Crystal	Symmetry	Case	Method	Result
(001)-oriented Zr8C2N surface	No. 12	Zr4C termination above N	r²SCAN	outer atoms move out from slab middle (C) -0.05 Å
(001)-oriented Au4CeSi2 surface	No. 65	half a plane of CeAu2 termination above Au2Si2	r²SCAN	outer atoms move out from slab middle (Ce) -0.10 Å; outer atoms move out from slab middle (Au) 0.01 Å
YbPdAl	Pnma	(100) surface, ending in Yb over Al	r²SCAN	outer atoms move out from slab middle (Yb) -0.08 Å
(001)-oriented SnNi2P surface	No. 62	Ni (out of 4 Ni) termination above SnP, 3 Ni (out of 4 Ni) and SnP	r²SCAN	outer atoms move out from slab middle (Ni) -0.20 Å
(100)-oriented CuFe2Ge2 surface	No. 51	half a plane of FeCu termination above FeGe2	r²SCAN	outer atoms move out from slab middle (Fe) -0.13 Å; outer atoms move out from slab middle (Cu) -0.20 Å
(111)-oriented Sc5YN6 surface	No. 12	Sc2N2 termination above YScN2	r²SCAN	outer atoms move out from slab middle (N) -0.11 Å; outer atoms move out from slab middle (Sc) -0.17 Å
(0001)-oriented CrSr3N3 surface	No. 176	CrSr3N3 termination above CrSr3N3	r²SCAN	outer atoms move out from slab middle (Sr) -0.01 Å; outer atoms move out from slab middle (Cr) -0.09 Å; outer atoms move out from slab middle (N) -0.07 Å
TiIr	Pm-3m	(100) surface, ending in half a plane of Ti over Ir	r²SCAN	outer atoms move out from slab middle (Ti) -0.22 Å
(010)-oriented β-Sr2SiO4 surface	No. 14	half a plane of Sr2O2 termination above Sr	r²SCAN	outer atoms move out from slab middle (Sr) -0.16 Å; outer atoms move out from slab middle (O) -0.10 Å
10H-SiC	P3m1	(11-20) surface, ending in SiC over SiC	r²SCAN	outer atoms move out from slab middle (Si) -0.23 Å; outer atoms move out from slab middle (C) -0.02 Å
(100)-oriented ordered CdSnSb0.5P1.5 surface	No. 5	half a plane of P termination above Cd	r²SCAN+rVV10	outer atoms move out from slab middle (P) 0.04 Å
(100)-oriented NiCaP2O7 surface	No. 2	O termination above O and O	r²SCAN+U	outer atoms move out from slab middle (O) 0.04 Å
(0001)-oriented Sc3O surface	No. 193	half a plane of O termination above 3 Sc	r²SCAN	outer atoms move out from slab middle (O) -0.15 Å
calciborite (CaB2O4)	-	(110) slab, Ca termination above O	r²SCAN	outer atoms move out from slab middle (Ca) -0.25 Å
In2MoO6	P42/mnm	(100) surface, ending in O over 2 O	r²SCAN	outer atoms move out from slab middle (O) 0.12 Å
(10-10)-oriented Mn2Na14O9 surface	No. 147	Na termination above NaO	r²SCAN+U	outer atoms move out from slab middle (Na) 0.08 Å
(121)-oriented Ga3Ti2 surface	No. 83	Ga3Ti2 termination above Ga3Ti2	r²SCAN	outer atoms move out from slab middle (Ti) -0.13 Å
Ag6ZrF12	R-3	(11-20) surface, ending in AgF over F	r²SCAN	outer atoms move out from slab middle (F) -0.72 Å; outer atoms move out from slab middle (Ag) -1.06 Å
(111)-oriented β′-ZnAu surface	-	half a plane of Zn termination above Au	r²SCAN	outer atoms move out from slab middle (Zn) -0.34 Å
(110)-oriented TaSbO4 surface	No. 52	O termination above O, O, Ta and O	r²SCAN	outer atoms move out from slab middle (O) -0.01 Å
(100)-oriented Cu2SiSe3 surface	No. 36	CuSe termination above SiSe	r²SCAN	outer atoms move out from slab middle (Cu) -0.64 Å; outer atoms move out from slab middle (Se) 0.07 Å
(001)-oriented Zn4Pd4La3 surface	No. 71	Pd termination above 2 Zn	r²SCAN	outer atoms move out from slab middle (Pd) -0.32 Å
(001)-oriented Zr3PbO7 surface	No. 11	O termination above O and Zr	r²SCAN	outer atoms move out from slab middle (O) -0.39 Å
(10-12)-oriented NiAs-type TiSb surface	-	Sb termination above 2 Ti	r²SCAN	outer atoms move out from slab middle (Sb) 0.12 Å